Computed values

YSc4Ni5 (P4/mmm) was studied in r2SCAN, where its lightness in the CIE L*a*b* color space equals 67, its a* equals 6, its color parameter b* equals -1 and its C* value in CIELAB color space equals 6. Within r2SCAN, Sr2Pt2Al (C2/c) is found to have a lightness in the CIE L*a*b* color space of 81, an a* of -3, a color parameter b* of 7 and a C* value in CIELAB color space of 8. Within r2SCAN, La2PtSi (P2_1/m) is found to have a lightness in the CIE L*a*b* color space of 74, an a* of 0.00, a color parameter b* of 4 and a C* value in CIELAB color space of 4. IrCuZn (C2/m) was studied in r2SCAN, where its lightness in the CIE L*a*b* color space equals 80, its a* equals 0.00, its color parameter b* equals 0.00 and its C* value in CIELAB color space equals 1. ScPd5Ge (P4/mmm) was studied in r2SCAN, where its lightness in the CIE L*a*b* color space equals 82, its a* equals -3, its color parameter b* equals 1 and its C* value in CIELAB color space equals 3. Y2RuSnC (P4/mmm) was studied in r2SCAN, where its lightness in the CIE L*a*b* color space equals 77, its a* equals 0.00, its color parameter b* equals -3 and its C* value in CIELAB color space equals 3. BaMnRuAs2 (I-4m2) was studied in r2SCAN, where its lightness in the CIE L*a*b* color space equals 69, its a* equals 3, its color parameter b* equals 1 and its C* value in CIELAB color space equals 3. Within r2SCAN, Ca2InGa3Al4 (P-4m2) is found to have a lightness in the CIE L*a*b* color space of 81, an a* of 2, a color parameter b* of -5 and a C* value in CIELAB color space of 5. La6RuRh (R-3) was studied in r2SCAN, where its lightness in the CIE L*a*b* color space equals 79, its a* equals 4, its color parameter b* equals 3 and its C* value in CIELAB color space equals 5. Within r²SCAN+rVV10, Ti3SbS8 (R-3m) is found to have a lightness in the CIE L*a*b* color space of 65, an a* of 0.00, a color parameter b* of 12 and a C* value in CIELAB color space of 12. Within r2SCAN, Ba2MgIn3Al4 (P-4m2) is found to have a lightness in the CIE L*a*b* color space of 82, an a* of 2, a color parameter b* of -2 and a C* value in CIELAB color space of 2. YSc2Rh3 (P4/mmm) was studied in r2SCAN, where its lightness in the CIE L*a*b* color space equals 73, its a* equals 4, its color parameter b* equals 19 and its C* value in CIELAB color space equals 19.